Computed values

orthorhombic Ca2Pd2Ag intermetallic in Immm was studied in HSE06 hybrid DFT, where its DOS within ~0.2 eV of E_F equals 0.265 states/eV per atom. Within GGA-PBEsol, tetragonal Pt8In intermetallic in I4/mmm is found to have a DOS within ~0.2 eV of E_F of 0.974 states/eV per atom, a Hill shear modulus of 74.33 GPa, a VRH Young's modulus of 203.6 GPa, a C11 of 374.9 GPa, a C12 of 182.4 GPa and a C13 of 225.0 GPa. The (110) surface of Ag4TeSe5 in I4/m (18.5 Å film) was studied in optB88-vdW, where its DOS within ~0.2 eV of E_F equals 0.507 states/eV per atom. Within DFT-LDA, a (110)-oriented surface of cubic TaCo2Al intermetallic in Fm-3m (4.2 Å thick film) is found to have a DOS within ~0.2 eV of E_F of 1.131 states/eV per atom and a highest spin magnetic moment among all atomic sites of 0.001 Bohr magnetons. a (100)-oriented stannite copper iron tin sulfide surface (5.4 Å thick film) was studied in DFT-LDA (remark: not the ground state), where its DOS within ~0.2 eV of E_F equals 0.676 states/eV per atom, its spin polarization near the Fermi level equals -6.35 % and its highest spin magnetic moment among all atomic sites equals 2.442 Bohr magnetons. a (001)-oriented orthorhombic zirconium iridium silicide ZrIr2Si surface in Cmcm (10.3 Å thick film) was studied in v2-sregTM, where its DOS within ~0.2 eV of E_F equals 0.631 states/eV per atom. a (0001)-oriented C40 tantalum digermanide surface in P6422 (11.2 Å thick film) was studied in r2SCAN meta-GGA, where its DOS within ~0.2 eV of E_F equals 0.506 states/eV per atom. a (11-20)-oriented rhombohedral Sc2SeS surface in R3m (10.9 Å thick film) was studied in GGA-PBEsol, where its DOS within ~0.2 eV of E_F equals 0.596 states/eV per atom. Within DFT-LDA, a (10-10)-oriented surface of hexagonal SrPtIn intermetallic in P-62m (19.7 Å thick film) is found to have a DOS within ~0.2 eV of E_F of 0.542 states/eV per atom. Within r2SCAN meta-GGA, a (10-11)-oriented surface of rhombohedral Rh2Ni3 intermetallic in R-3m (6.7 Å thick film) is found to have a DOS within ~0.2 eV of E_F of 1.075 states/eV per atom, a spin polarization near the Fermi level of -49.13 % and a highest spin magnetic moment among all atomic sites of 1.079 Bohr magnetons. Within r2SCAN meta-GGA, a 2D slab of monoclinic Mo3Ta2S5Se5 in Cm (2L) is found to have a DOS within ~0.2 eV of E_F of 0.391 states/eV per atom. a (010)-oriented monoclinic La3PSe2 surface in C2/m (19.1 Å thick film) was studied in mBEEF, where its DOS within ~0.2 eV of E_F equals 0.531 states/eV per atom. The (11-20) surface of Rh3Cu in P-6m2 (5.3 Å film) was studied in r2SCAN meta-GGA, where its DOS within ~0.2 eV of E_F equals 1.611 states/eV per atom. The (11-20) surface of TiCrC in R3m (8.9 Å film) was studied in HSE06 hybrid DFT, where its DOS within ~0.2 eV of E_F equals 0.352 states/eV per atom. Within HSE06 hybrid DFT, a (11-20)-oriented surface of rhombohedral SrIrZn2 intermetallic in R-3m (10.7 Å thick film) is found to have a DOS within ~0.2 eV of E_F of 0.432 states/eV per atom. A (110)-oriented surface of orthorhombic AuCu2Zn intermetallic in Pmm2 (4.3 Å thick film) was studied in vdW-DF-C09 (remark: doubtful), where its DOS within ~0.2 eV of E_F equals 0.304 states/eV per atom. The (110) surface of Ti2Rh in I4/mmm (4.3 Å film) was studied in OFR2, where its DOS within ~0.2 eV of E_F equals 1.448 states/eV per atom. A (10-10)-oriented surface of trigonal In2Au2Sn intermetallic in P-3m1 (11.9 Å thick film) was studied in vdW-DF3-opt2, where its DOS within ~0.2 eV of E_F equals 0.481 states/eV per atom. Within vdW-DF3-opt1, a (100)-oriented surface of orthorhombic PtAu intermetallic in Cmmm (9.7 Å thick film) (remark: doubtful) is found to have a DOS within ~0.2 eV of E_F of 0.772 states/eV per atom. A (311) surface slab of IrSn2 intermetallic (approximately 8 Å thick, with Pb on the outermost Sn sites) was studied in vdW-DF-cx, where its DOS within ~0.2 eV of E_F equals 0.650 states/eV per atom. Within WC, a (11-20)-oriented trigonal thallium chromium fluoride Tl2CrF6 surface in P-3m1 (8.7 Å thick film) is found to have a DOS within ~0.2 eV of E_F of 0.673 states/eV per atom, a spin polarization near the Fermi level of 100 % and a highest spin magnetic moment among all atomic sites of 1.932 Bohr magnetons. Within r2SCAN meta-GGA, the (10-10) surface of AuCrTe2 in R-3m (5.7 Å film) is found to have a DOS within ~0.2 eV of E_F of 0.309 states/eV per atom, a spin polarization near the Fermi level of 30.31 % and a highest spin magnetic moment among all atomic sites of 3.885 Bohr magnetons. a (11-20)-oriented trigonal nickel bismuth telluride NiBiTe surface in P3m1 (8.0 Å thick film) was studied in r2SCAN meta-GGA (remark: doubtful), where its DOS within ~0.2 eV of E_F equals 0.375 states/eV per atom. Within WC, cubic Li2NiIn intermetallic in F-43m is found to have a DOS within ~0.2 eV of E_F of 0.467 states/eV per atom and a ⟨v_F⟩ of 6.762 10⁵ m/s. A (10-10) film of VMoSi (about 12 Å thick (on the ordered crystal's own axes)) was studied in r2SCAN meta-GGA, where its DOS within ~0.2 eV of E_F equals 0.685 states/eV per atom. a (010)-oriented monoclinic rubidium hyperoxide surface in C2/c (6.8 Å thick film) was studied in TASK, where its DOS within ~0.2 eV of E_F equals 1.367 states/eV per atom. A (111)-oriented surface of cubic CrCo3 intermetallic in Pm-3m (6.0 Å thick film) was studied in r2SCAN meta-GGA (remark: doubtful: the cells may be in different spin or electronic states, so their differences needn't come from the stated change), where its DOS within ~0.2 eV of E_F equals 1.191 states/eV per atom, its spin polarization near the Fermi level equals -16.22 % and its highest spin magnetic moment among all atomic sites equals 2.756 Bohr magnetons. Within HSE06 hybrid DFT, the (100) surface of Ti8Ta in I4/mmm (8.7 Å film) is found to have a DOS within ~0.2 eV of E_F of 0.817 states/eV per atom. Within r2SCAN meta-GGA, a (101) surface slab of LaPdBi2 intermetallic (slab thickness of about 8 Å, indexed in the ordered cell, Bi atoms nearest the surface replaced with Pb) is found to have a DOS within ~0.2 eV of E_F of 0.398 states/eV per atom. The (110) surface of rock-salt GaTe in Fm-3m (4.1 Å film) was studied in r2SCAN meta-GGA, where its DOS within ~0.2 eV of E_F equals 0.355 states/eV per atom. Within r2SCAN meta-GGA, a (001)-oriented surface of monoclinic Ag4Cu intermetallic in C2/m (11.4 Å thick film) is found to have a DOS within ~0.2 eV of E_F of 0.293 states/eV per atom. Within GGA-PBEsol, tetragonal HoAu2 intermetallic in I4/mmm (remark: doubtful) is found to have a DOS within ~0.2 eV of E_F of 1.454 states/eV per atom, a ⟨v_F⟩ of 1.900 10⁵ m/s and a spin polarization near the Fermi level of -78.16 %.